Calculated properties

Calculations on CoO6Pd2Zr (space group C2/m) with r2SCAN+U yield a density of 6.66 g/cm³, an E_compound − E_competing phases of 71 meV/atom and a Fermi-level density of states of 0.11 per eV per atom. Experimentally, P2O5 (Pnma) has a density of 2720 kg/m³ (layer form). Experimentally, P2O5 (phase not stated) has a cohesive energy of 3385.8 kJ/mol (atomization enthalpy from thermochemical formation enthalpies). With r2SCAN+rVV10, we obtain for o′-P2O5 (space group Pnma) a density of 2.77 g/cm³, an E_compound − E_competing phases of 32 meV/atom and a cohesive energy per atom of 5.18 eV per atom. Calculations on Mg2O6PY (space group P-1) with r2SCAN+rVV10 yield a density of 3.91 g/cm³ and a cohesive energy per atom of 5.95 eV per atom. With r2SCAN+U, we obtain for NiCoScF7 (space group P21/c) a density of 3.86 g/cm³ and an E_compound − E_competing phases of 38 meV/atom. Calculations on PtS4Sb2 (space group P-3m1) with r2SCAN+rVV10 yield a density of 6.19 g/cm³, an E_compound − E_competing phases of 223 meV/atom, a cohesive energy per atom of 3.59 eV per atom and a Fermi-level density of states of 0.41 per eV per atom. With r2SCAN meta-GGA, we obtain for CoN5Ti2Y2 (space group P-1) a density of 5.90 g/cm³, an E_compound − E_competing phases of 43 meV/atom and a cohesive energy per atom of 6.18 eV per atom. Calculations on Ta5F (space group P2/c) (no spin) with r2SCAN meta-GGA yield a density of 14.96 g/cm³, a cohesive energy per atom of 7.38 eV per atom and a Fermi-level density of states of 0.911 per eV per atom. Calculations on Al2LaO6Y (space group R32) with r2SCAN meta-GGA yield a density of 5.95 g/cm³, an E_compound − E_competing phases of 32 meV/atom and a cohesive energy per atom of 6.82 eV per atom. Calculations on As5SY6 (space group P3112) with r2SCAN+rVV10 yield a density of 5.45 g/cm³, an E_compound − E_competing phases of -4 meV/atom, a cohesive energy per atom of 5.65 eV per atom and a Fermi-level density of states of 0.17 per eV per atom. Calculations on Fe2MgNiSc4 (space group I4/mmm) with r2SCAN meta-GGA yield a density of 4.34 g/cm³, an E_compound − E_competing phases of 198 meV/atom, a cohesive energy per atom of 3.98 eV per atom and a Fermi-level density of states of 0.63 per eV per atom. Calculations on BiFe3Sb2Ta3 (space group P3m1) with DFT (PBEsol) yield a density of 12.37 g/cm³ and an E_compound − E_competing phases of 74 meV/atom. With r2SCAN meta-GGA, we obtain for AgLi2O4Si (space group C2/c) a density of 4.00 g/cm³, an E_compound − E_competing phases of 33 meV/atom and a cohesive energy per atom of 4.81 eV per atom.